Calculated properties

| formula | system | method | remark | ΔE vs. Pca2_1 [meV per formula unit] |
|---|---|---|---|---|
| tetragonal (P42/nmc) Hf0.5Zr0.5O2 with Bi on 18.8% of the cation sites and compensating vacancies on 4.69% of the O sites | stress-free, one quasi-random Hf13Zr13Bi6O61 cell | DFT (PBEsol) | the same calculation in r2SCAN+rVV10 missed its lab check; the tetragonal cell is distorted, and is tetragonal only on average | -23.7 |